{"formula": "trigonal Al4YMg", "sg": "P-3m1, no. 164", "case": "gold replacing magnesium, 1 in 6", "xc": "AM05", "remark": "doubtful: it includes the strain energy of another functional's geometry", "substitution energy [eV]": -0.04}